First-principles data

Formula, Space group, Case, Theory, Remark, Highest stable charge [e], Lowest stable charge [e]
zinc-blende ZnSe, F-43m, As on Se's site, r2SCAN with HSE06 band edges, a further charge may be stable; this method missed its lab check, 0.00, -1